Calculated properties

GaAlSb2 [P-4m2, no. 115], Cu_i defect, atomically ordered alloy
functional: DD-RSH-CAM
r_min(Cu–Ga), charge state q = +1: 2.59 Å
r_min(Cu–Ga), charge state q = 0: 2.66 Å